First-principles data

Calculations on MnCu3Al2 (P4/mmm) with GGA-PBEsol (remark: not the ground state) yield a magnetic moment per atom of 0.6 μ_B/atom. With r²SCAN, we obtain for VMoFe₂As₄ (Pm) a density of 7.566 g/cm³, an average nearest-neighbor distance ⟨d_NN⟩ of 2.429 Å, an a-axis length of 5.797 Å, a lattice constant b of 3.382 Å, a cell length c of 6.250 Å and a lattice angle β of the conventional cell of 90.34 deg. Calculations on PtPd2Au (P4/mmm) with EAM (force field) yield an average volume per atom of 15 Å³/atom. Calculations on CsRb₂I₃Br₆ (C2/m) with mBEEF yield an electron band mass of 1.09 m₀. Calculations on HfNi₇ (P6̄m2) with MACE-MPA-0 (machine-learned potential) yield an arithmetic mean of the Voigt and Reuss shear moduli of 63.56 GPa, a Young's modulus (Voigt–Reuss–Hill average) of 170.7 GPa, an elastic stiffness constant C11 of 268.9 GPa, an elastic stiffness constant C12 of 152.7 GPa, an elastic stiffness constant C13 of 116.6 GPa and an elastic stiffness constant C33 of 317.2 GPa. With GGA-PBEsol, we obtain for FeGe2 (I4/mcm) a magnetic moment per atom of 0.4 μ_B/atom. With r²SCAN, we obtain for K₂CuAuF₆ (I4/mmm) a refractive index at 589 nm of 0.721, a k at 589 nm of 0.885, a refractive index at 193 nm of 1.479 and a k at 193 nm of 0.284. Calculations on TlNa₂Bi (Pmmn) with SG4 yield an arithmetic mean of the Voigt and Reuss shear moduli of 17.16 GPa, a Young's modulus (Voigt–Reuss–Hill average) of 41.65 GPa, a Poisson's ratio from the Hill-averaged bulk and shear moduli of 0.214, a longitudinal sound velocity v_l (polycrystalline) of 2.610 km/s and an aggregate shear-wave velocity V_S of 1.574 km/s.